Computed values

Calculations on Sn3Se4TeS [Cm] with rVV10 yield a lowest optical-branch frequency at the BZ center (negative for an imaginary mode) of 45.26 cm⁻¹.
Calculations on CrAu2 [Fmmm] with LDA yield a DOS near E_F (about ±0.4 eV) of 0.616 states/eV per atom and a maximum local spin moment of 2.967 Bohr magnetons.
With PBEsol, we obtain for Mg2ScAl3O8 [R-3m] (remark: doubtful) a m_h* (harmonic average over directions) of 1.829 m_0.
Calculations on Li2CaI4 [Cmmm] with HSE06 yield a calculated band-gap energy of 4.92 eV.